| compound | symmetry | system | functional | remark | surface energy γ [J/m2] |
|---|---|---|---|---|---|
| (100) monoclinic ordered Ta0.5Nb0.5C surface | C2/m | thickness t = 17.8 Å | RPBE | doubtful: it includes the strain energy of another functional's geometry | 1.29 |
| FeB | Pnma | (001) surface, 5.9 Å film | PBEsol | - | 3.28 |
| (11-20) rhombohedral ordered Cd0.5Zn0.5Se0.25Te0.75 surface | R3m | thickness t = 11.1 Å | r2SCAN+D3(BJ) | doubtful: it includes the strain energy of another functional's geometry | 0.40 |
| (11-20) rhombohedral SrZrO2 surface | R3m | thickness t = 5.5 Å | PBEsol | - | 0.52 |
| (010) monoclinic ordered AlP0.5As0.5 surface | Cm | thickness t = 9.9 Å | r²SCAN | doubtful: it includes the strain energy of another functional's geometry | 0.94 |
| Ba2N | R-3m | (11-20) surface, 9.8 Å film | AM05 | doubtful: it includes the strain energy of another functional's geometry | 0.52 |
| monoclinic Y2Hf2O7 (yttrium hafnate) | C2/m | (010) surface plane, thickness t = 9.4 Å | LDA | doubtful: it includes the strain energy of another functional's geometry | 1.51 |
| (100) monoclinic CoNi6 surface | C2/m | thickness t = 5.0 Å | PET-OMat-S (machine-learned potential) | - | 2.33 |
| trigonal LaYO3 (lanthanum yttrium oxide) | P-3m1 | (11-20) surface plane, thickness t = 7.5 Å | MACE-MPA-0 (machine-learned potential) | - | 1.05 |
| (11-20) hexagonal CaIn2P2 surface | P63/mmc | thickness t = 6.0 Å | SevenNet-0+D3(BJ) (machine-learned potential) | - | 0.92 |
| (100) tetragonal KLaHf2O6 surface | I-42m | thickness t = 5.7 Å | PBEsol | - | 1.05 |
| (001) orthorhombic palladium monosilicide surface | - | thickness t = 9.1 Å | PBEsol | - | 1.81 |
| (110) Nowotny–Juza lithium zinc phosphide surface | - | thickness t = 6.1 Å | PET-OMAD-S (machine-learned potential) | - | 0.73 |
| (100) α-copper metavanadate surface | - | thickness t = 13.3 Å | vdW-DF-C09 | doubtful: it includes the strain energy of another functional's geometry | 0.87 |
| trigonal K2TiF6 (potassium fluorotitanate) | P-3m1 | (10-10) surface plane, thickness t = 10.1 Å | PET-MAD-S 1.6 (machine-learned potential) | - | 0.28 |
| marcasite FeTe2 | Pnnm | (010) surface, 18.5 Å film | PET-MAD-S 1.6 (machine-learned potential) | - | 0.82 |